DFT results

AgSnF7 in P-1 | rev-vdW-DF2 | net magnetic moment μ: 0.00 Bohr magnetons per atom
KLa3P2Te2 in R-3m | r2SCAN+rVV10 | net magnetic moment μ: 0.00 Bohr magnetons per atom
Na3VOS3 in Cmc21 | DFT (r2SCAN) | net magnetic moment μ: 0.00 Bohr magnetons per atom
LaTeCl in Pmmn | r2SCAN+rVV10 | net magnetic moment μ: 0.00 Bohr magnetons per atom